Bi6O8S (R-3) by r²SCAN -> G_VRH 22.18 GPa, E_Hill 47.15 GPa, single-crystal elastic constant C11 57.55 GPa, single-crystal elastic constant C12 -6.75 GPa
SeO2 (Pmc21), Bi_Se (site 2 of 2), site fraction 1/8 by PBEsol+D3 (remark: doubtful: it includes the strain energy of another functional's geometry) -> substitution energy E_sub -0.27 eV
InZnAgTi (P4mm) by PET-MAD-S 1.6 (machine-learned potential) -> single-crystal elastic constant C44 50.58 GPa, νH 0.326, isotropic aggregate VP 4.109 km s⁻¹, speed of sound (shear waves, polycrystal) 2.088 km s⁻¹, Debye temperature ΘD from the average sound velocity 269.0 K
Cu6Pd6Ca (C2/m), V_Cu^0 (site 2 of 2), 26-atom host supercell by HSE06 -> D(E) averaged from about 0.4 eV below to about 0.4 eV above EF 0.224 states/eV per atom